First-principles data

formula & case & functional & remark & result \\
\hline
low-cristobalite SiO$_2$ (101) facet terminated by single silanols at 4.9/nm² & C atom (in C6H17HfN2O; bonded to 3 H and N; 3.1 Å above the adsorbate-free surface's top heavy atom) of the adsorbed product of the step O-Hf(NEtMe)3* + H2O → O-Hf(NEtMe)2(OH)* + HNEtMe (earlier: Hf(NEtMe)4 binds at O-H and loses NEtMe as HNEtMe), surface coverage 0.61 nm⁻² & HSE06 ΔSCF on r2SCAN+rVV10 geometries & its lab check passed, but had no case like this; the product may have lower forms & C 1s core ionization energy (relative to the vacuum level of the surface with no adsorbate, calibrated using one experimental peak) 291.09 eV \\
bare Mo(110) slab & C atom (in CO; bonded to O, and to 3 Mo of the surface) of the adsorbed product of the step CoCp(CO)2 → Co(C5H5)(CO)* + CO*, surface coverage 0.89 nm⁻² & r2SCAN ΔSCF on r2SCAN+rVV10 geometries & its lab check passed, but had no case like this; the product may have lower forms & BE(C 1s) relative to the Fermi edge with single-line experimental calibration 284.49 eV \\